Calculated properties

Ga2B2P3Sb (#160), +3% biaxial strain in the (0001) plane
functional: r2SCAN meta-GGA
mean atomic volume: 18.4 Å^3/atom

Fe5Ge (P-3m1), +1% biaxial strain in the (11-20) plane
functional: mBEEF
magnetic moment: 2.03 μB/atom

Li2NiFe (#99)
functional: DFT (PBEsol)
element-resolved orbital moment for the most magnetic element: 0.075 μB

Pb3Zn5S6Te2 (P3m1), on the lattice of Cd3Zn5S6Te2
functional: vdW-DF2
remark: doubtful
CBM effective mass: 0.60 m_e

Al5Ni3Co3Ge (#35), on the lattice of Co3Ru3Al5Ge
functional: r2SCAN meta-GGA
avg. NN distance r_NN: 2.494 Å
mean distance d_avg of the 14 nearest atoms from the Ni site: 2.701 Å

AlIrTiCa (#111)
functional: r2SCAN meta-GGA
crystal density: 7.496 g/cm3
avg. NN distance r_NN: 2.763 Å
lattice constant a: 6.515 Å
c: 6.412 Å

GaBN2 (#12)
functional: r2SCAN+rVV10
crystal density: 4.042 g/cm3
avg. NN distance r_NN: 1.540 Å
lattice constant a: 13.38 Å
b: 2.768 Å
c: 5.056 Å
conventional unit-cell parameter β: 107.8 deg

Ru7V6 (#166), -0.75% uniaxial strain along [0001]
functional: DFT (PBEsol)
electronic density of states near the Fermi level (within about 0.4 eV): 1.094 states/eV per atom
strain energy: 0.896 meV atom⁻¹
uniaxial normal stress (compression negative): -2.309 GPa

HgAu2SiSe3Te (#8)
functional: sX-LDA
calculated energy band gap: 0.21 eV

Np3Se4 (#220)
functional: DFT-LDA
magnetic moment: 1.85 μB/atom

TaFeBa2O6 (#123)
functional: HSE06 hybrid DFT
remark: not the ground state
largest atomic spin magnetic moment: 4.236 μB

CsLi2I3 (P-4m2)
functional: DFT (PBEsol)
CBM effective mass: 0.32 m_e

NiCuBaF6 (#5)
functional: MACE-MPA-0 (machine-learned potential)
lowest zone-center optical phonon frequency (negative if imaginary): 71.09 1/cm

AuK5As2 (#166)
functional: r2SCAN meta-GGA
modulus of rigidity (Hill average): 8.53 GPa
VRH-averaged elastic modulus E: 22.58 GPa
C11: 37.99 GPa
C12: 18.21 GPa
C13: 6.16 GPa

GaAl3O4 (#5), -1% biaxial strain in the (001) plane
functional: DFT (PBEsol)
remark: doubtful
CBM effective mass: 0.85 m_e

Ni4La2Sb2CN (#12)
functional: rev-vdW-DF2
electronic density of states near the Fermi level (within about 0.2 eV): 0.704 states/eV per atom